DFT results

formula & symmetry & system & functional & remark & energy of formation [eV] \\
\hline
Ni-Au-Cu compound NiAu5Cu6 & No. 65 & neutral V_{Au} defect (site 1 of 3), 36 atoms per supercell, pure elements as reference & HSE & doubtful: it includes the strain energy of another functional's geometry & 0.98 \\
Ag2 Cd1 S2 Se2 Sn1 & No. 5 & neutral Sn_{i} defect, 32 atoms per supercell, pure elements as reference & r²SCAN & - & 1.44 \\
Ge1 P3 Te4 Y8 & No. 166 & neutral Y_{i} defect, 32 atoms per supercell, pure elements as reference & HSE & doubtful: it includes the strain energy of another functional's geometry & 4.42 \\
As2 Nb3 P2 Ta1 & No. 5 & neutral V_{P} defect, 32 atoms per supercell, pure elements as reference & GGA-PBEsol & - & 4.72 \\
Ta3W2N5 (tantalum tungsten nitride) & No. 187 & neutral V_{Ta} defect (site 1 of 2), 40 atoms per supercell, pure elements as reference & OFR2 & doubtful: it includes the strain energy of another functional's geometry & 1.40 \\
Mg6In2Ga & P-62m & neutral Mg vacancy (13-fold site), 27-atom cell, from the pure elements & optPBE-vdW & doubtful: it includes the strain energy of another functional's geometry & 0.55 \\
Pb4 S3 Se1 & No. 10 & neutral V_{S} defect (site 1 of 3), 32 atoms per supercell, pure elements as reference & rVV10 & - & 2.43 \\
Ba6Ga5O (barium gallium oxide) & No. 167 & neutral V_{Ba} defect, 24 atoms per supercell, pure elements as reference & r²SCAN & - & 1.21 \\
Sc5Ti3N8 (scandium titanium nitride) & No. 166 & neutral V_{N} defect (next to 3 Sc and 3 Ti), 32 atoms per supercell, pure elements as reference & r²SCAN & - & 3.92 \\
Rb-K-Sn-Bi compound RbKSn2Bi2 & No. 156 & neutral V_{Bi} defect (site 1 of 2), 24 atoms per supercell, pure elements as reference & GGA-PBEsol & doubtful & 1.60 \\
TaW4MoN6 (tantalum tungsten molybdenum nitride) & No. 187 & neutral V_{N} defect (next to 3 Mo and 3 W), 48 atoms per supercell, pure elements as reference & rMS-RPBEl & doubtful: it includes the strain energy of another functional's geometry & -0.48 \\
CdI2 (cadmium(II) iodide) & - & neutral V_{I} defect in a sheet, I-rich case, periodic cell with 36 atoms & r²SCAN+D4 & doubtful: it includes the strain energy of another functional's geometry & 3.15 \\
Sn3Si4C3 & P1 & neutral Si vacancy (site 3 of 4), 30-atom cell, from the pure elements & SevenNet-l3i5 (machine-learned potential) & doubtful: a label or description may not fit the structure that was computed & 0.41 \\
Br3 Cl3 Zr2 & No. 189 & neutral V_{Zr} defect, 24 atoms per supercell, pure elements as reference & HSE06+D3(BJ) & doubtful: it includes the strain energy of another functional's geometry & 1.79 \\
CsY2F7 & Cmmm & neutral F vacancy (site 1 of 3), 40-atom cell, from the pure elements & DFT-LDA & doubtful: it includes the strain energy of another functional's geometry & 6.86 \\
Mg-Y-Al compound MgY2Al & No. 123 & neutral Y_{Al} defect, 32 atoms per supercell, pure elements as reference & r²SCAN+D3(BJ)+SOC & - & 1.89 \\
Ga4P3As & Pm & neutral As interstitial, 32-atom cell, from the pure elements & r²SCAN+rVV10 & doubtful: it includes the strain energy of another functional's geometry & 4.12 \\
Al3 In2 P4 Sb1 & No. 8 & neutral P_{i} defect, 30 atoms per supercell, pure elements as reference & GGA-PBEsol & - & 2.40 \\
TiTa3W2N6 & P3m1 & neutral W vacancy (site 1 of 2), 48-atom cell, from the pure elements & GGA-PBEsol & - & -1.38 \\
MgVSiO5 & Cc & neutral Si-on-V antisite, 32-atom cell, from the pure elements & GGA-PBEsol & - & -0.84 \\
VIr8 & I4/mmm & neutral V-on-Ir antisite (next to 11 Ir and 1 V), 27-atom cell, V-rich & PET-OMat-S (machine-learned potential) & - & -1.43 \\
IrNi3Si4 (iridium nickel silicide) & No. 146 & neutral V_{Si} defect (next to 2 Ir, 5 Ni and 6 Si), 32 atoms per supercell, pure elements as reference & GGA-PBEsol & - & 0.08 \\
Ti-Rh-Al compound TiRh4Al3 & No. 123 & neutral V_{Al} defect (site 2 of 3), 32 atoms per supercell, pure elements as reference & r²SCAN+rVV10 & - & 2.45 \\
Ge1 O8 Ti1 Zr2 & No. 35 & neutral Ge_{Zr} defect (site 1 of 2), 24 atoms per supercell, pure elements as reference & r²SCAN & - & 6.25 \\
Sc-Nb-Pd compound ScNbPd14 & No. 123 & neutral V_{Pd} defect (site 5 of 5), 32 atoms per supercell, pure elements as reference & MACE-MPA-0 (machine-learned potential) & - & 1.60 \\
Mg-Cu compound MgCu5 & No. 155 & neutral N_{i} defect, Mg-rich case, periodic cell with 24 atoms & GGA-PBEsol & - & 1.04 \\
Cs3RbBr4 (cesium rubidium bromide) & No. 139 & neutral Rb_{i} defect, 32 atoms per supercell, pure elements as reference & DFT-LDA & doubtful: it includes the strain energy of another functional's geometry & 1.04 \\
Y-Ru-In compound Y5RuIn4 & No. 123 & neutral V_{In} defect (12-fold site), 40 atoms per supercell, pure elements as reference & GGA-PBEsol & - & 1.86 \\
YPd2Si (yttrium palladium silicide) & No. 194 & neutral Y_{i} defect, 32 atoms per supercell, pure elements as reference & PET-MAD-S 1.6 (machine-learned potential) & - & 1.73 \\
Mo2SSe2Te & P-6m2 & neutral Mo-on-Se antisite (site 1 of 2), 36-atom cell, from the pure elements & rVV10 & - & 4.27 \\
In2Ga4Te5Se & - & neutral Ga-on-In antisite (next to 1 Ga, 2 Se and 1 Te) in a sheet, 36-atom cell, from the pure elements & SevenNet-l3i5+D3(BJ) (machine-learned potential) & - & -0.16 \\
Ba-Ir-Ag-Sn compound Ba2Ir3AgSn4 & No. 115 & neutral V_{Sn} defect (site 3 of 3), 30 atoms per supercell, pure elements as reference & GGA-PBEsol & - & 1.77 \\